Computed values

gas-phase reaction ReCl5 → ReCl4 + Cl by PBE0-D3(BJ) => R(Re-Cl_LG) in the reactant, LG = leaving group 2.298 Å, total Wiberg-Mayer bond order to the leaving ligand 0.79, compliance-based force constant of the bond that breaks 221 N/m, sum of Bader atomic charges over the leaving ligand in the reactant -0.47 e, vertical electronic dissociation energy (unrelaxed fragments) 373 kJ/mol